Q: What does DFT (r2SCAN) give for AgCrHfS4 (space group Imma)?
A: The ∂E_g/∂p is -32.4 meV/GPa, the theoretical volume deformation potential of the band gap a_V is 2.63 eV, the theoretical slope of the minimum direct gap vs. ln(V/V_0) is 2.63 eV, the volume scaling exponent of the magnetic moment is 0.43 and the modulus of hydrostatic compression is 81.0 GPa.

Task: estimate the r2SCAN shifted to the HSE06 gap result for monoclinic SrIrF5 (space group C2/c, No. 15).
Answer: direct absorption edge (α = 1 μm⁻¹) 3.66 eV, theoretical excess of the optical onset over the energy gap 0.73 eV, direct absorption edge (α = 10 μm⁻¹) 3.77 eV, α_dir(589 nm) 0.00 per μm and limiting efficiency of a 0.5-micrometre-thick solar cell based on the direct absorption spectrum 0.7 %